Computed values

Crystal, Theory, Remark, "Ead, free-atom reference (negative for exothermic adsorption) [eV]"
"isolated Ag(ads) on biaxially strained Ta(110) (ε = −3%, compressive)", RPBE, the same calculation in r2SCAN+rVV10 missed its lab check on metal adatoms, -2.641
"single Ta adatom on the diamond(111)–H surface at full termination, one H per top C site", HSE06+D3(BJ)//r2SCAN+rVV10, the same calculation in r2SCAN+rVV10 missed its lab check on metal adatoms, -0.494
one Hf adatom on a bare (010)-oriented NiSi surface (Pnma cell with its shortest axis along b), rev-vdW-DF2, "the same calculation in r2SCAN+rVV10 missed its lab check on metal adatoms; a lower site may have been missed; the adatom is metastable, as it's lower once it enters or rearranges the surface; the thin slab distorts; the surface is metastable, as it has a lower form", -6.828
Pt adatom on Ru(10-10), r2SCAN+rVV10, this method missed its lab check on metal adatoms; the slab's magnetism may be an artefact, -6.224
Re adatom on Ir(111), RPBE, the same calculation in r2SCAN+rVV10 missed its lab check on metal adatoms, -4.886
Nb adatom on Mo(211), RPBE, the same calculation in r2SCAN+rVV10 missed its lab check on metal adatoms, -6.048
"C/c-TaN(100) (single adatom, clean distorted surface)", r2SCAN+rVV10, "not checked against measurements; the adatom is metastable, as it's lower once it enters or rearranges the surface; the slab's magnetism may be an artefact; a soft, vacancy-free slab, unlike the real crystal", -7.297
one adsorbed P atom on the bare (10-10) surface of GaN, HSE06+D3(BJ)//r2SCAN+rVV10, not checked against measurements, -2.993
one adsorbed N atom on the bare (110) surface of InAs, r2SCAN+rVV10, "not checked against measurements; the adatom is metastable, as it's lower once it enters or rearranges the surface", -2.353
isolated aluminum adatom on the clean (0001) face of alpha-phase Al2O3, HSE06+D3(BJ)//r2SCAN+rVV10, the same calculation in r2SCAN+rVV10 missed its lab check on metal adatoms, -2.714
Mg adatom on Ag(100), RPBE, the same calculation in r2SCAN+rVV10 missed its lab check on metal adatoms, -1.115
isolated Ge adatom on single-layer hexagonal BN, PBEsol, not checked against measurements, -0.689
Fe adatom on Rh(110), PBEsol, the same calculation in r2SCAN+rVV10 missed its lab check on metal adatoms, -5.437
N adatom on Al(110), PBEsol, not checked against measurements, -6.729
a single Nb adatom on Re(0001), RPBE, the same calculation in r2SCAN+rVV10 missed its lab check on metal adatoms, -5.730
lone germanium adatom on monolayer WSe2, HSE06+D3(BJ)//r2SCAN+rVV10, not checked against measurements, -1.248
Ir adatom on Au(100), RPBE, "the same calculation in r2SCAN+rVV10 missed its lab check on metal adatoms; the adatom is metastable, as it's lower once it enters or rearranges the surface; functionals disagree on its spin", -3.801
isolated W atom adsorbed on Cu(111) covered by two pseudomorphic Zn overlayers, PBEsol, "the same calculation in r2SCAN+rVV10 missed its lab check on metal adatoms; the adatom is metastable, as it's lower once it enters or rearranges the surface; functionals disagree on its spin; the added element's arrangement is assumed", -3.627
a single Al adatom on Os(0001), r2SCAN+rVV10, this method missed its lab check on metal adatoms, -4.572
a single Au adatom on Nb(100), r2SCAN+rVV10, this method missed its lab check on metal adatoms, -4.698
one adsorbed Fe atom on the bare (100) surface of TaC, RPBE, the same calculation in r2SCAN+rVV10 missed its lab check on metal adatoms, -2.611
single Sb adatom on 4H-SiC(0001) with one H bonded to each top Si atom, rev-vdW-DF2, not checked against measurements; it has partly or wholly broken a bond of the surface, -1.236
one carbon atom adsorbed on a 1T-phase ZrS2 monolayer, rev-vdW-DF2, "not checked against measurements; the adatom is metastable, as it's lower once it enters or rearranges the surface", -4.219
single Mn atom adsorbed on TiN(111) with a complete O overlayer at the bulk-continuation N sites, r2SCAN+rVV10, this method missed its lab check on metal adatoms; an idealized termination, -2.724
one adsorbed Ge atom on the bare (100) surface of ZrN, RPBE, not checked against measurements; the program warned about an electronic state, -3.517
one adsorbed Au atom on the bare (100) surface of MgO, HSE06+D3(BJ)//r2SCAN+rVV10, the same calculation in r2SCAN+rVV10 missed its lab check on metal adatoms, -1.156
C adatom on V(110), RPBE, not checked against measurements; the program warned about an electronic state; the slab's magnetism may be an artefact, -8.271
one adsorbed Co atom on the bare (110) surface of InP, PBEsol, "the same calculation in r2SCAN+rVV10 missed its lab check on metal adatoms; a lower site was missed; the adatom is metastable, as it's lower once it enters or rearranges the surface; it lies within the top layers, so is no ordinary adatom", -3.782
isolated Ga adatom on clean anatase TiO2(101), rev-vdW-DF2, the same calculation in r2SCAN+rVV10 missed its lab check on metal adatoms, -2.586
isolated Co adatom on monolayer WS2 under 3% biaxial tensile strain, r2SCAN+rVV10, this method missed its lab check on metal adatoms, -2.261
one zirconium atom adsorbed on a 1T-phase HfS2 monolayer, rev-vdW-DF2, the same calculation in r2SCAN+rVV10 missed its lab check on metal adatoms, -5.470
single Zn adatom on Cl-terminated Si(111) (one Cl per surface Si atom), rev-vdW-DF2, the same calculation in r2SCAN+rVV10 missed its lab check on metal adatoms, -0.102